r2SCAN+U predicts that Co2Ge3SbO12 in Cmm2 has a bulk elastic modulus of 235 GPa. r2SCAN meta-GGA predicts that Na2CeO3 in C2/c has a ρ of 4.55 g/cm³, a formation energy ΔE_cp relative to the most competing phases of -75 meV atom⁻¹ and a cohesive energy of 5.11 eV per atom.